Crystal	Space group	Method	Energy relative to the P4mm ordering [meV/atom]
monoclinic Sr2Ag2SeTeF2	Cm, no. 8	hybrid DFT (HSE06)	2.974